Simulation summary

When Zr2Ti4VN7 (Imm2) is calculated with r2SCAN meta-GGA, the DOS near E_F (about ±0.4 eV) is 0.473 states/eV per atom. When calcium zinc gallium silicide (Ca2Zn4Ga3Si) (#115) is calculated with BEEF-vdW (remark: doubtful), the DOS near E_F (about ±0.4 eV) is 0.308 states/eV per atom. We ran optB88-vdW on Ta2Mo6Se15Cl (#8) and found that its DOS near E_F (about ±0.4 eV) is 0.380 states/eV per atom. We ran DFT (PBEsol) on the (100) face of Ti-Cu compound TiCu2 (#63) (11.8 Å film) and found that its DOS near E_F (about ±0.4 eV) is 0.944 states/eV per atom. We ran optPBE-vdW on Ti2Mo5CrN8 (P3m1) and found that its DOS near E_F (about ±0.4 eV) is 0.536 states/eV per atom, its spin polarization around the Fermi energy is 3.92 % and its maximum spin magnetic moment on a single atom is 0.385 μ_B. We ran DFT (PBEsol) on Fe3Pt4In (Pmmm) and found that its DOS near E_F (about ±0.4 eV) is 0.714 states/eV per atom, its spin polarization around the Fermi energy is -47.31 % and its maximum spin magnetic moment on a single atom is 3.008 μ_B. We ran AM05 on neutral interstitial La (La_i) in La-Zn-Sn compound La5Zn2Sn (#140) (32-atom cell) and found that its DOS near E_F (about ±0.4 eV) is 1.089 states/eV per atom. When Fe substituting for Mn (site 1 of 2) in Mn3Rh2Se8 (C2/m) (1 in 6) is calculated with DFT (PBEsol) (remark: not the ground state), the DOS near E_F (about ±0.4 eV) is 0.606 states/eV per atom, the spin polarization around the Fermi energy is -5.67 %, the net magnetic moment of the simulation cell (spin only) is 17.75 μ_B and the maximum spin magnetic moment on a single atom is 3.966 μ_B. We ran DFT (PBEsol) on Ti12Al6C5N (#162) and found that its DOS near E_F (about ±0.4 eV) is 0.393 states/eV per atom and its enthalpy of mixing ΔH_mix from the P63/mmc end members Ti2AlN and Ti2AlC is -5.784 meV atom⁻¹. When a neutral Ag vacancy in Au3Ag (Cmmm) (32-atom cell) is calculated with DFT (PBEsol), the DOS near E_F (about ±0.4 eV) is 0.280 states/eV per atom. When chromium molybdenum germanide (Cr3Mo3Ge2) (#155) is calculated with HSE06 hybrid DFT, the DOS near E_F (about ±0.4 eV) is 0.481 states/eV per atom. When Cu-site Cd (CdCu) (site 1 of 2) in nickel copper oxide (NiCu3O6) (#65) (1 in 9) is calculated with DFT (PBEsol), the DOS near E_F (about ±0.4 eV) is 0.744 states/eV per atom, the spin polarization around the Fermi energy is -7.75 %, the net magnetic moment of the simulation cell (spin only) is 3.065 μ_B and the maximum spin magnetic moment on a single atom is 0.446 μ_B.